r²SCAN ΔSCF on r²SCAN+rVV10 geometries run on monoclinic HfO2 with a fluorinated (001) face carrying bridging fluorine at an areal density of 7.6 nm⁻², surface O atom (bonded to 2 Hf, and to Zn of the adsorbate; 0.3 Å below the adsorbate-free surface's top heavy atom) beside intact adsorbed ZnEt2, at a coverage of 0.95/nm² (remark: its lab check passed, but had no case like this; one of several forms of this termination; the surface is metastable, as it has a lower form) finished: O 1s binding energy (referenced to the vacuum level of the adsorbate-free surface, calibrated to one measured line) = 535.92 eV, O 1s relative binding energy (substrate line set to zero) = -0.52 eV, O 1s BE shift from the substrate line (initial-state part only) = -0.62 eV, final-state (screening) contribution to the O 1s binding energy shift from the substrate line = 0.10 eV
PBEsol ΔSCF on r²SCAN+rVV10 geometries run on (101) surface of α-cristobalite SiO2 with a single-silanol density of 4.9 nm⁻², O atom (in C3H9O4Si; bonded to H and O; donating an H bond to O) of the adsorbed product of the step O-SiHMe(OEt)* + O3 → O-SiMe(OEt)(OOOH)* (earlier: SiHMe(OEt)2 binds at O-H and loses OEt as EtOH), at a coverage of 0.61/nm² (remark: its lab check passed, but had no case like this; the product may have lower forms; less sure, as electrons probably drifted into a level that the hole pulls down) finished: O 1s binding energy (referenced to the vacuum level of the adsorbate-free surface, calibrated to one measured line) = 539.62 eV, O 1s relative binding energy (substrate line set to zero) = 1.68 eV
HSE06 ΔSCF on r²SCAN+rVV10 geometries run on bare, unpassivated (-111) surface of the monoclinic polymorph of ZrO2, surface O atom (bonded to 3 Zr, and to Ti of the adsorbate; 1.1 Å below the adsorbate-free surface's top heavy atom) beside reacted Ti(OiPr)4 (split into C9H21O3Ti (on O and Zr) and C3H7O (on Zr)), at a coverage of 0.56/nm² (remark: its lab check passed, but had no case like this; other products may be lower) finished: O 1s binding energy (referenced to the vacuum level of the adsorbate-free surface, calibrated to one measured line) = 535.24 eV, O 1s relative binding energy (substrate line set to zero) = 0.07 eV
PBEsol ΔSCF on r²SCAN+rVV10 geometries run on hydroxylated α-Al2O3(0001) surface with 15.3 bridging OH groups per nm², surface O atom (bonded to H and 2 Al, and to Al of the adsorbate; donating 2 H bonds to O; level with the adsorbate-free surface's top heavy atom; one of 2 alike) beside the adsorbed product of the step O-AlMe(OiPr)* + O3 → O-Al(OiPr)(OOOMe)* (earlier: AlMe2(OiPr) monomer binds at O-H and loses Me as CH4), at a coverage of 0.73/nm² (remark: its lab check passed, but had no case like this; the product may have lower forms) finished: O 1s binding energy (referenced to the vacuum level of the adsorbate-free surface, calibrated to one measured line) = 536.03 eV, O 1s relative binding energy (substrate line set to zero) = 1.69 eV